Ta<sub>3</sub>Mo<sub>2</sub> (R-3m, no. 166) by HSE → formation energy per atom -0.20 eV atom⁻¹
RhNi<sub>2</sub>Ag<sub>3</sub> (P4/mmm, no. 123) by TM → net magnetic moment μ 0.25 μ_B/atom
copper selenite (P-1, no. 2), pressurized to 4 GPa by HSE03 (remark: not the ground state) → calculated band gap 2.82 eV; vs expt.: CuSeO3 (phase not stated) at ambient pressure: band gap = 3.9 eV
Al<sub>2</sub>InP<sub>3</sub> (P6<sub>3</sub>22, no. 182), biaxially strained by -2.4% in the (10-10) plane by r²SCAN → V/N 17.4 Å³ per atom
TaCuGe2 (P4/nmm) by r²SCAN (remark: doubtful) → phonon-limited basal-plane resistivity at 300 K 58.63 μΩ·cm, 300 K lattice-scattering resistivity along c 118.9 μΩ·cm, λ 0.301, average distance an electron travels between collisions at 300 K 6.907 nm
BaNi<sub>2</sub>Ti<sub>2</sub>O<sub>7</sub> (I4/mmm, no. 139) by SevenNet-0 (machine-learned potential) (remark: not the ground state) → V/N 11.5 Å³ per atom
Ba<sub>2</sub>SnPbO<sub>6</sub> (C2/m, no. 12) by HSEsol → calculated band gap 1.56 eV
Zr3ScAu4 (I4mm) by rVV10 → V/N 20.6 Å³ per atom
MgSnHg<sub>2</sub>S<sub>4</sub> (Cm, no. 8) by SevenNet-l3i5 (machine-learned potential) (remark: without LO-TO splitting) → top zone-centre optical mode 303 cm-1
PtGe<sub>3</sub>Se<sub>4</sub>Te<sub>4</sub> (Cm, no. 8) by rVV10 → V/N 26.0 Å³ per atom
HgCd4Se5 (R3m) by GGA-PBEsol (remark: doubtful: the gap is so narrow that the bands may be crossed or inverted) → calculated band gap 0.03 eV
Ti6Sc2O (P-3m1) by MACE-MPA-0 (machine-learned potential) → V/N 16.9 Å³ per atom
ordered AlP<sub>0.75</sub>As<sub>0.25</sub> (R3m, no. 160), biaxially strained by -0.5% in the (0001) plane by GGA-PBEsol → lowest q = 0 optical phonon frequency ν<sub>opt</sub> (minus sign if imaginary) 66.54 cm-1, κ<sub>l</sub>,avg (300 K) 43.13 W m-1 K-1, lattice thermal conductivity perpendicular to the c axis at 300 K 50.77 W m-1 K-1, average κ<sub>L</sub> at 300 K (isotopically pure) 43.13 W m-1 K-1
TiSn3S5Se3 (R3m) by optB88-vdW → calculated band gap 0.25 eV
chalcopyrite copper aluminum diselenide, +1.5% axial strain in the [110] direction by GGA-PBEsol → E<sub>strained</sub> − E<sub>unstrained</sub> 1.182 meV per atom, stress along the uniaxial loading direction (positive for tension) 1.187 GPa
Rb<sub>2</sub>MnI<sub>5</sub>Br (I4mm, no. 107) by SevenNet-l3i5 (machine-learned potential) → incompressibility 10 GPa